{"compound": "C6H16Br4Cu2N2", "space_group": "P21/c", "method": "r2SCAN with spin–orbit coupling", "magnitude of the valence-band spin splitting [meV]": 0.00, "valence-band spin-splitting coefficient α [eV Å]": 0.00, "CB spin splitting [meV]": 0.00, "conduction-band spin-splitting coefficient α [eV Å]": 0.00}